1. AlRuMnNb [F-43m, cubic]: DFT (PBEsol) density of states within about 0.4 eV of the Fermi level 0.862 states/eV per atom, spin polarisation near the Fermi level -57.71 %, largest spin moment on one atom 0.896 μB
2. Y8Ir6CuAu [I4/mmm]: BEEF-vdW energy of formation -0.79 eV/atom